SrCuInS3 in Cmcm by MACE-MPA-0+D3(BJ) (machine-learned potential) => lowest zone-center optical phonon frequency (negative if imaginary) 50.41 cm⁻¹